Simulation summary

- Cu₂Co (112̄0) surface (P6̄m2), slab thickness = 3.7 Å: HSEsol (remark: doubtful: it includes the strain energy of another functional's geometry) surface energy 1.84 J/m^2
- MnCa₂I₆, Mn_{Ca}⁰ in a sheet, supercell of 36 atoms: DFT (LDA) valence band maximum below the vacuum level 6.00 eV
- Hf₂Se₃Te (P3m1), As_{Te} (site 1 of 2), site fraction 1/8: DFT-r2SCAN mean density of states in a window of roughly ±0.4 eV centred on E_F 0.129 states/eV per atom
- Ba2LuBiO6 (C2/m), Si substituting for Bi, 1 in 4: DFT-HSE06 ΔE_sub -2.72 eV
- Pb7S6Se (R-3), neutral S-on-Pb antisite (next to 5 S and 1 Se), 28-atom cell: DFT-HSE06 calculated largest spacing between adjacent energy levels near the Fermi level 0.886 eV, calculated electronic gap between occupied and empty levels 0.886 eV
- NiMoTi₂ (P4/mmm): rev-vdW-DF2 calculated E_g 0.00 eV
- PbSbO2I (Cmcm): DFT-HSE06 enthalpy of formation -1.12 eV atom⁻¹
- Ag₈Ba₃ (Immm): r2SCAN+SOC mean density of states in a window of roughly ±0.4 eV centred on E_F 0.364 states/eV per atom
- Y3FeAg, (010) film, about 8 Å thick (on the ordered crystal's own axes), with Zn for the outermost Ag: PBEsol+DMFT maximum PM-phase persistent d-shell moment 0.312 μ_B, largest unscreened (instantaneous) d-shell local moment 1.793 μ_B, effective mass enhancement 1.111
- ThAsS (101) surface (P4/nmm), slab thickness = 7.2 Å: DFT-HSE06 calculated E_g 0.00 eV
- VCs₂F₂Br₄ (I4/mmm): DFT-PBEsol maximum spin magnetic moment on a single atom 0.928 μ_B
- Tl5BiTe4 (C2/m), (010) surface, 9.0 Å film: DFT-PBEsol electron affinity χ 3.79 eV
- Zn₄CuAu₂ (R3̄m): BLYP (remark: doubtful: it includes the strain energy of another functional's geometry) enthalpy of formation -0.11 eV atom⁻¹
- Sn₃CuPd₄Ba₂ (P4̄m2), Cs_{Ba}, site fraction 1/8: rev-vdW-DF2 (remark: doubtful: it includes the strain energy of another functional's geometry) ΔE_sub 2.19 eV
- Ir₃Ru (I4/mmm), Co_{Ir} (site 2 of 2), site fraction 1/24: r2SCAN+rVV10 (remark: doubtful) ΔE_sub 0.34 eV
- Hg₂Cd₂SeTe₃ (P4̄m2): DFT-r2SCAN unit-cell edge length a 4.579 Å, c-axis lattice parameter 12.85 Å
- Bi₂SSeI₂ (Pm), 2D sheet, 2-layer: DFT (LDA) (remark: doubtful) valence band maximum below the vacuum level 6.13 eV
- WMoIr3Co3 (P-6m2), neutral Ir vacancy, 24-atom cell, from the pure elements: OFR2 (remark: doubtful: it includes the strain energy of another functional's geometry) E_f 2.77 eV
- Ca2Au6Sb, (10-10) film, about 11 Å thick (on the ordered crystal's own axes), with Pt for the outermost Au: DFT-r2SCAN mean density of states in a window of roughly ±0.2 eV centred on E_F 0.389 states/eV per atom
- PtMo₂Ti₃ (P4/mmm): EAM (force field) VRH shear modulus G 68.24 GPa, modulus of elasticity (Hill average) 181.0 GPa, elastic tensor component C11 233.8 GPa, elastic tensor component C12 142.3 GPa, elastic tensor component C13 146.7 GPa, elastic tensor component C33 224.8 GPa
- AgAu₃La₂Si₄ (P4̄m2), Pd_{Au} (5-fold site), site fraction 1/12: DFT-HSE06 mean density of states in a window of roughly ±0.4 eV centred on E_F 0.276 states/eV per atom
- GaIn₅P₄As₂ (P4̄m2), Ge_{In} (next to 2 As and 2 P), site fraction 1/10: PET-OMat-S (machine-learned potential) ΔE_sub 0.74 eV
- Pt2Ni3Al5 (P4/mmm), (110) surface, 4.2 Å film: DFT-PBEsol surface energy 1.61 J/m^2
- SrPdRhGe2 (P4/nmm), neutral Ge-on-Pd antisite, 30-atom cell, from the pure elements: DFT-HSE06 (remark: doubtful: it includes the strain energy of another functional's geometry) E_f 1.00 eV